Simulation summary

Within TASK, interstitial O near the interface of amorphous HfO2 on amorphous Al2O3 (5.1 Å into the amorphous Al2O3 from interface 2, bonded to 2 O at charge +2, bonded to 3 Al at charge -2) (remark: one site in one model; a metastable level in HSE06; the glass itself may hold the carrier; its depth differs with its charge; the same calculation in HSE06 missed its lab check) is found to have an E(+2/+1) − E$_{V}$, with E$_{V}$ of amorphous HfO$_{2}$ of 0.40 eV.

oxygen vacancy with incorporated hydrogen near the interface between amorphous HfO$_{2}$ and the amorphous SiO$_{2}$ beneath it (1.5 Å into the amorphous SiO2 from interface 1) was studied in HISS (remark: one site in one model; a metastable level in HSE06; the same calculation in HSE06 missed its lab check), where its E(+1/0) − E$_{V}$, with E$_{V}$ of amorphous HfO$_{2}$ equals 5.44 eV.